DFT results

Ni (space group Fm-3m), self-supporting film (orientation (100), thickness 2.94 nm), 17 atomic layers, 300 K, current along [011]
functional: PBEsol
remark: not checked against measurements
width-normalized ballistic conductance at ΔEF = -0.2 eV: 58.1 G₀/nm
width-normalized ballistic conductance at ΔEF = -0.1 eV: 60.1 G₀/nm
width-normalized ballistic conductance at ΔEF = +0.1 eV: 62.4 G₀/nm
width-normalized ballistic conductance at ΔEF = +0.2 eV: 54.7 G₀/nm

clean (110)-oriented In0.5Ga0.5As surface, F atom (in F3S, which has no bond to the surface; bonded to S; F-S 1.57 Å; one of 2 alike) of reacted SF6 (split into F3S (with no bond to the surface), F (on In), F (on As) and F (on Ga)), coverage 0.69 per nm²
functional: HSE06 ΔSCF on r2SCAN+rVV10 geometries
remark: its lab check passed, but had no case like this; the alloy is an ordered stand-in; other products may be lower; less sure, as electrons probably drifted into a level that the hole pulls down; a charge-transfer final state, so the main line may lie higher
binding energy Eb of the fluorine 1s level with respect to the vacuum level of the surface without adsorbates (calibrated to one measured line): 693.08 eV

near-interface C interstitial in nitrided SiO2/4H-SiC on the polar faces, 0.6 Å into the amorphous SiO2 from interface 2, the C face, (000-1), of 4H-SiC against nitrided SiO2, bonded to 2 C at charge +2, bonded to 1 C + 3 Si at charge -2
functional: TASK
remark: one site in one model; includes a wider rearrangement of the stack; its rebonding leaves an atom further out short of a bond; the defect moves or rebonds away from this site; not converged with the cell's size; its depth differs with its charge; the same calculation in HSE06 missed its lab check
effective U for charge state +1: 2.82 eV
effective U for charge state 0: 3.06 eV
effective U for charge state -1: 0.08 eV

SiH3Cl* dissociation to SiH3* + Cl* over Si-precovered, Si-terminated tetragonal WSi2(112) (14.5 adatoms/nm²), 1.24 nm² cell
functional: r2SCAN+rVV10//rev-vdW-DF2
remark: the same calculation in rev-vdW-DF2 missed its lab check on clean surfaces' barriers; the search may have missed a lower arrangement of the layer
ETS − E(gas-phase reactant): -0.02 eV
ΔEa,app (covered − clean), with gas-phase reference states: 0.01 eV